Task: estimate the r²SCAN+rVV10 result for Pd_3 on Si(111):CH3, one CH3 per outermost Si atom (most stable structure located, not reacted with the substrate) (remark: this method missed its lab check; rests on an intact structure that is metastable against reacting with the surface).
Answer: energy released per atom on forming the adsorbed cluster from free gas-phase atoms (positive if exothermic) 1.99 eV

Task: estimate the r²SCAN+rVV10 result for Mn_6 cluster on the clean m-HfO2(-111) surface (most stable structure located, not reacted with the substrate) (remark: this method missed its lab check; the flat form isn't level).
Answer: energy released per atom on forming the adsorbed cluster from free gas-phase atoms (positive if exothermic) 2.26 eV, dissociation energy into adsorbed 4-atom and 2-atom clusters 1.55 eV and dissociation energy into adsorbed 3-atom and 3-atom clusters 1.93 eV